First-principles data

According to PET-OMat-S (machine-learned potential), Cu₄MgCaSr₂Sb₄ in C2/m, No. 12 has a heat of formation of -0.5 eV/atom.
According to OFR2, SnZn₇ in Fm-3m, No. 225 has a heat of formation of 0.1 eV/atom.
At the SOGGA level, Li2Tl2SiS6 in Cc (remark: doubtful: it includes the strain energy of another functional's geometry) shows a heat of formation of -0.6 eV/atom.
At the PET-OMAD-S+D3(BJ) (machine-learned potential) level, CaBaSeTe in Cm, No. 8 shows a heat of formation of -1.9 eV/atom.
At the SevenNet-l3i5 (machine-learned potential) level, Co₈VY₃ in R3m, No. 160 shows a heat of formation of -0.1 eV/atom.
At the HSE06 level, Sc6AgTeSe in P-62m (remark: doubtful: it includes the strain energy of another functional's geometry) shows a heat of formation of -0.7 eV/atom.
At the r2SCAN+rVV10 level, Cd3MgO in Pm-3m shows a heat of formation of -0.1 eV/atom.
At the r2SCAN level, SnCd₂HgS₄ in Cmmm, No. 65 shows a heat of formation of -0.5 eV/atom.
Experiment gives Ni3Si (Pm-3m) a formation enthalpy of -149 kJ/mol (298 K). According to r2SCAN, beta1-trinickel silicide has a heat of formation of -0.4 eV/atom.
At the LDA level, LiSbO₂ in P4/nmm, No. 129 (remark: doubtful: it includes the strain energy of another functional's geometry) shows a heat of formation of -1.7 eV/atom.
At the SevenNet-0 (machine-learned potential) level, Ni₄Co₃Fe₂ in C2/m, No. 12 shows a heat of formation of 0.0 eV/atom.
According to HSE06, FeMn₅ in Cmmm, No. 65 has a heat of formation of 0.2 eV/atom.
According to r2SCAN, VAsSiO in Pmma, No. 51 (remark: doubtful: it includes the strain energy of another functional's geometry) has a heat of formation of -0.8 eV/atom.
According to PBEsol, Hf₃Sr₄O₁₀ in I4/mmm, No. 139 has a heat of formation of -3.4 eV/atom.
According to AM05, PbGaNb₆ in Pm-3, No. 200 has a heat of formation of -0.1 eV/atom.
At the LDA level, an ultrathin sheet of CdF₂ (cadmium fluoride) shows a heat of formation of -2.1 eV/atom.